DFT results

excess hydrogen atom in a-Ta₄N, in one cell, at the highest saddle of the easiest endless path, with nearby atoms Ta 1.79, Ta 1.92, Ta 1.98, N 2.04 Å away | r2SCAN (remark: a learned potential made the glass) | imaginary vibrational frequency of H in the fixed host (lowest of three modes) 567 cm⁻¹ | vibrational frequency of H in the fixed host (middle of three modes) 1182 cm⁻¹ | vibrational frequency of H in the fixed host (highest of three modes) 2004 cm⁻¹